Compound; Symmetry; Theory; Bulk modulus [GPa]
As3PNb4O16; P1; SevenNet-0 (machine-learned potential); 56
In4SbAsP2; P-42m; PBE+D3(BJ); 55
Mo2GeSi3; Amm2; SevenNet-0 (machine-learned potential); 194
Mg4AgAu3; Im-3m; SevenNet-l3i5 (machine-learned potential); 78
CrFeB8; P2/m; PET-OMat-S (machine-learned potential); 257
TaNbC2; P-6m2; PBE; 310
ZrTi2N3; Immm; PBEsol; 279
InAl2P2As; P3m1; PET-OMat-S (machine-learned potential); 67
GaH3 (gallium(III) hydride); Fd-3m; PBE; 32
Ba2Sn2Hf3ZrO12; Cm; MACE-MPA-0+D3(BJ) (machine-learned potential); 148
MoSeTe; P63mc; PET-OMAD-S+D3(BJ) (machine-learned potential); 84
In2TeSe; R3m; PET-OMAD-S+D3(BJ) (machine-learned potential); 33
InGa5PSb5; Pmm2; SevenNet-l3i5 (machine-learned potential); 36
In2Ga2SSe3; P3m1; PET-OMat-S+D3(BJ) (machine-learned potential); 30
Mo3WSi8; Immm; PBEsol; 223
MgScGaO4; R3m; SevenNet-0 (machine-learned potential); 149
In3PAsSb; P3m1; PBE; 46
Sn3GeSi8; C2; PET-OMAD-S (machine-learned potential); 69
Ti2PdAu; Pmm2; MACE-MPA-0 (machine-learned potential); 151
InAlGaN3; Cm; PET-OMAD-S (machine-learned potential); 165
Sn2GeSiN4; Pma2; SevenNet-0 (machine-learned potential); 89
Hf2Zr3N5; Immm; PET-OMat-S (machine-learned potential); 242
In2GaAl2As5; R3m; PBEsol; 64
Li9PN2; R-3m; PBEsol; 42